Calculated properties

Task: estimate the PET-OMat-S (machine-learned potential) result for Sr3SSe2 (Immm).
Answer: polycrystalline shear modulus in the Voigt-Reuss-Hill approximation 28.72 GPa, VRH-averaged elastic modulus E 70.69 GPa, ν<sub>H</sub> 0.231, aggregate compressional wave velocity V<sub>P</sub> 4.441 km s⁻¹, isotropic aggregate V<sub>S</sub> 2.628 km s⁻¹ and Θ<sub>D</sub> (elastic) 278.5 K

Task: estimate the PET-MAD-S 1.6 (machine-learned potential) result for In5Ga2P3As4 (R3m).
Answer: polycrystalline shear modulus in the Voigt-Reuss-Hill approximation 30.29 GPa, VRH-averaged elastic modulus E 77.96 GPa, single-crystal elastic constant C11 103.6 GPa, single-crystal elastic constant C12 40.79 GPa, single-crystal elastic constant C13 33.92 GPa and single-crystal elastic constant C33 125.0 GPa

Q: What does PBEsol give for Cd3 In6 O12 Sr1 Te1 (R3m)?
A: The polycrystalline shear modulus in the Voigt-Reuss-Hill approximation is 13.17 GPa, the VRH-averaged elastic modulus E is 37.11 GPa, the frequency of the highest optical mode at Γ in the computed cell is 630.7 cm-1, the excess enthalpy over a mechanical mixture of I-43m Sr<sub>4</sub>In<sub>6</sub>O<sub>12</sub>Te and I-43m Cd<sub>4</sub>In<sub>6</sub>O<sub>12</sub>Te is 1.211 meV/atom, the ν<sub>H</sub> is 0.409 and the aggregate compressional wave velocity V<sub>P</sub> is 4.128 km s⁻¹.

Task: estimate the r2SCAN result for Hf1 Pt1 Si1 (Pnma).
Answer: polycrystalline shear modulus in the Voigt-Reuss-Hill approximation 111.5 GPa, VRH-averaged elastic modulus E 283.8 GPa, ν<sub>H</sub> 0.273, aggregate compressional wave velocity V<sub>P</sub> 5.063 km s⁻¹, isotropic aggregate V<sub>S</sub> 2.829 km s⁻¹ and Θ<sub>D</sub> (elastic) 372.4 K

Q: What does PET-OMat-S (machine-learned potential) give for Hg5 Se1 Te4 (R3m)?
A: The polycrystalline shear modulus in the Voigt-Reuss-Hill approximation is 14.02 GPa, the VRH-averaged elastic modulus E is 36.78 GPa, the single-crystal elastic constant C11 is 54.75 GPa, the single-crystal elastic constant C12 is 21.54 GPa, the single-crystal elastic constant C13 is 19.93 GPa and the single-crystal elastic constant C33 is 60.65 GPa.

Task: estimate the PET-MAD-S 1.6 (machine-learned potential) result for KRhSSe (R3m).
Answer: polycrystalline shear modulus in the Voigt-Reuss-Hill approximation 33.23 GPa, VRH-averaged elastic modulus E 84.55 GPa, single-crystal elastic constant C11 118.5 GPa, single-crystal elastic constant C12 45.62 GPa, single-crystal elastic constant C13 34.77 GPa and single-crystal elastic constant C33 94.56 GPa

Task: estimate the MACE-MPA-0 (machine-learned potential) result for Al4 Au4 Hf1 Zr3 (Imm2).
Answer: polycrystalline shear modulus in the Voigt-Reuss-Hill approximation 55.76 GPa, VRH-averaged elastic modulus E 145.0 GPa, frequency of the highest optical mode at Γ in the computed cell 324.7 cm-1, ν<sub>H</sub> 0.300, aggregate compressional wave velocity V<sub>P</sub> 4.410 km s⁻¹ and isotropic aggregate V<sub>S</sub> 2.356 km s⁻¹

Q: What does MEAM (force field) give for Co4 Fe3 Mn1 (Im-3m)?
A: The polycrystalline shear modulus in the Voigt-Reuss-Hill approximation is 73.93 GPa, the VRH-averaged elastic modulus E is 198.2 GPa, the frequency of the highest optical mode at Γ in the computed cell is 306.9 cm-1, the excess enthalpy over a mechanical mixture of Pm-3m CoFe and Pm-3m CoMn is -7.166 meV/atom, the ν<sub>H</sub> is 0.341 and the aggregate compressional wave velocity V<sub>P</sub> is 6.107 km s⁻¹.

Task: estimate the SevenNet-0 (machine-learned potential) result for Ca2LaNbO6 (C2/m).
Answer: polycrystalline shear modulus in the Voigt-Reuss-Hill approximation 47.37 GPa, VRH-averaged elastic modulus E 125.7 GPa, ν<sub>H</sub> 0.326, aggregate compressional wave velocity V<sub>P</sub> 6.308 km s⁻¹, isotropic aggregate V<sub>S</sub> 3.202 km s⁻¹ and Θ<sub>D</sub> (elastic) 436.6 K

Q: What does PBEsol give for Sc4YN5 (Immm)?
A: The polycrystalline shear modulus in the Voigt-Reuss-Hill approximation is 152.3 GPa, the VRH-averaged elastic modulus E is 364.8 GPa, the ν<sub>H</sub> is 0.197, the aggregate compressional wave velocity V<sub>P</sub> is 9.218 km s⁻¹, the isotropic aggregate V<sub>S</sub> is 5.660 km s⁻¹ and the Θ<sub>D</sub> (elastic) is 816.2 K.

Q: What does MACE-MPA-0 (machine-learned potential) give for Cs2PbI4 (C2/m)?
A: The polycrystalline shear modulus in the Voigt-Reuss-Hill approximation is 5.84 GPa, the VRH-averaged elastic modulus E is 15.01 GPa, the ν<sub>H</sub> is 0.284, the aggregate compressional wave velocity V<sub>P</sub> is 2.060 km s⁻¹, the isotropic aggregate V<sub>S</sub> is 1.131 km s⁻¹ and the Θ<sub>D</sub> (elastic) is 101.3 K.

Task: estimate the PET-OMat-S (machine-learned potential) result for Al4 Cu1 Ir5 (P4/mmm).
Answer: polycrystalline shear modulus in the Voigt-Reuss-Hill approximation 115.0 GPa, VRH-averaged elastic modulus E 294.4 GPa, single-crystal elastic constant C11 360.7 GPa, single-crystal elastic constant C12 159.5 GPa, single-crystal elastic constant C13 154.4 GPa and single-crystal elastic constant C33 350.3 GPa

Task: estimate the PET-OMat-S (machine-learned potential) result for In2 N4 Sc1 Y1 (R3m).
Answer: polycrystalline shear modulus in the Voigt-Reuss-Hill approximation 95.01 GPa, VRH-averaged elastic modulus E 238.1 GPa, single-crystal elastic constant C11 310.3 GPa, single-crystal elastic constant C12 97.45 GPa, single-crystal elastic constant C13 80.10 GPa and single-crystal elastic constant C33 309.0 GPa

Task: estimate the PET-OMAD-S (machine-learned potential) result for As1 N1 Si1 (P2<sub>1</sub>3).
Answer: polycrystalline shear modulus in the Voigt-Reuss-Hill approximation 87.14 GPa, VRH-averaged elastic modulus E 220.7 GPa, frequency of the highest optical mode at Γ in the computed cell 628.1 cm-1, excess enthalpy over a mechanical mixture of Pa-3 SiN<sub>2</sub> and Pa-3 SiAs<sub>2</sub> 441.3 meV/atom, ν<sub>H</sub> 0.267 and aggregate compressional wave velocity V<sub>P</sub> 7.149 km s⁻¹

Task: estimate the PET-OMat-S (machine-learned potential) result for Cu2 Nb1 Ta3 W2 (Pmm2).
Answer: polycrystalline shear modulus in the Voigt-Reuss-Hill approximation 75.49 GPa, VRH-averaged elastic modulus E 200.8 GPa, ν<sub>H</sub> 0.330, aggregate compressional wave velocity V<sub>P</sub> 4.534 km s⁻¹, isotropic aggregate V<sub>S</sub> 2.285 km s⁻¹ and Θ<sub>D</sub> (elastic) 301.3 K

Task: estimate the MACE-MPA-0 (machine-learned potential) result for CsK2AsO4 (I-42m).
Answer: polycrystalline shear modulus in the Voigt-Reuss-Hill approximation 9.75 GPa, VRH-averaged elastic modulus E 26.49 GPa, single-crystal elastic constant C11 60.41 GPa, single-crystal elastic constant C12 16.49 GPa, single-crystal elastic constant C13 26.92 GPa and single-crystal elastic constant C33 30.70 GPa

Task: estimate the MACE-MPA-0 (machine-learned potential) result for B4 Pd3 Pt5 (Cm) (remark: doubtful: it relaxed to a cell whose proportions differ from the given one's by over 8%).
Answer: polycrystalline shear modulus in the Voigt-Reuss-Hill approximation 34.96 GPa, VRH-averaged elastic modulus E 99.33 GPa, frequency of the highest optical mode at Γ in the computed cell 627.3 cm-1, excess enthalpy over a mechanical mixture of Pnnm Pd<sub>2</sub>B and Pnnm Pt<sub>2</sub>B -23.11 meV/atom, ν<sub>H</sub> 0.421 and aggregate compressional wave velocity V<sub>P</sub> 4.281 km s⁻¹

Q: What does r2SCAN give for Fe1 Mn2 Ni4 Pt2 (Immm) (remark: not the ground state; doubtful)?
A: The polycrystalline shear modulus in the Voigt-Reuss-Hill approximation is 73.36 GPa, the VRH-averaged elastic modulus E is 194.0 GPa, the frequency of the highest optical mode at Γ in the computed cell is 279.2 cm-1, the ν<sub>H</sub> is 0.322, the aggregate compressional wave velocity V<sub>P</sub> is 4.923 km s⁻¹ and the isotropic aggregate V<sub>S</sub> is 2.522 km s⁻¹.

Task: estimate the PET-OMat-S (machine-learned potential) result for As2 Ga3 In1 Sb2 (R3m).
Answer: polycrystalline shear modulus in the Voigt-Reuss-Hill approximation 18.81 GPa, VRH-averaged elastic modulus E 49.67 GPa, single-crystal elastic constant C11 79.14 GPa, single-crystal elastic constant C12 27.61 GPa, single-crystal elastic constant C13 27.07 GPa and single-crystal elastic constant C33 94.46 GPa

Task: estimate the HSE06 result for Zr3Te2Se (R32).
Answer: polycrystalline shear modulus in the Voigt-Reuss-Hill approximation 67.69 GPa, VRH-averaged elastic modulus E 168.9 GPa, frequency of the highest optical mode at Γ in the computed cell 240.0 cm-1, excess enthalpy over a mechanical mixture of P-6m2 ZrTe and P-6m2 ZrSe 45.15 meV/atom, ν<sub>H</sub> 0.248 and aggregate compressional wave velocity V<sub>P</sub> 5.190 km s⁻¹

Task: estimate the SevenNet-l3i5 (machine-learned potential) result for Cu2 S2 Se2 Sn1 Zn1 (C2).
Answer: polycrystalline shear modulus in the Voigt-Reuss-Hill approximation 20.39 GPa, VRH-averaged elastic modulus E 55.15 GPa, ν<sub>H</sub> 0.353, aggregate compressional wave velocity V<sub>P</sub> 4.227 km s⁻¹, isotropic aggregate V<sub>S</sub> 2.017 km s⁻¹ and Θ<sub>D</sub> (elastic) 240.7 K

Q: What does PBEsol give for Al1 As1 In3 Sb3 (Pmm2)?
A: The polycrystalline shear modulus in the Voigt-Reuss-Hill approximation is 22.64 GPa, the VRH-averaged elastic modulus E is 58.61 GPa, the ν<sub>H</sub> is 0.295, the Vickers hardness (empirical model) is 3.418 GPa, the aggregate compressional wave velocity V<sub>P</sub> is 3.809 km s⁻¹ and the isotropic aggregate V<sub>S</sub> is 2.055 km s⁻¹.

Task: estimate the BEEF-vdW result for Cd1 Pb1 Sn2 Te4 (P2/m).
Answer: polycrystalline shear modulus in the Voigt-Reuss-Hill approximation 18.47 GPa, VRH-averaged elastic modulus E 47.55 GPa, ν<sub>H</sub> 0.287, aggregate compressional wave velocity V<sub>P</sub> 3.064 km s⁻¹, isotropic aggregate V<sub>S</sub> 1.674 km s⁻¹ and Θ<sub>D</sub> (elastic) 172.2 K

Task: estimate the MACE-MPA-0 (machine-learned potential) result for Ti3AgN2 (P63/mmc).
Answer: polycrystalline shear modulus in the Voigt-Reuss-Hill approximation 69.93 GPa, VRH-averaged elastic modulus E 183.0 GPa, single-crystal elastic constant C11 290.8 GPa, single-crystal elastic constant C12 92.37 GPa, single-crystal elastic constant C13 104.5 GPa and single-crystal elastic constant C33 252.5 GPa